Crystal	Symmetry	Case	Theory	Remark	Electron effective mass [m_0]
Ag2MgC2O6	R-3	-	LDA	-	0.60
HfPtS4 (hafnium platinum sulfide)	P2/m	+1.6% biaxial strain in the (001) plane	GLLB-SC	doubtful: the k-points may have missed a band edge, or a crossing of bands	0.46